1. vacuum-separated Hf0.5Zr0.5O2 (001) slab containing 6 cation planes and constructed from the non-centrosymmetric orthorhombic structure (space group Pca2_1), polar axis c, Hf and Zr in alternate planes, with 3 H2O taken up on each face per 26 Å² cell, faces named by its polarization as cut: r²SCAN on r²SCAN+rVV10 geometries (remark: the same calculation in r2SCAN+rVV10 missed its lab check; the film left that phase as it relaxed, and what it became depends on the search; rough, as the bare film leaves this phase) reaction energy per H2O taken up by the bare film (negative if exothermic) -1.078 eV
2. gaseous GeH4: PBE0-D3(BJ) d_Ge-H (central atom-ligand bond) 1.525 Å, intrinsic atomic orbital charge on the central Ge 0.33 e, Bader partial charge on the Ge centre 1.37 e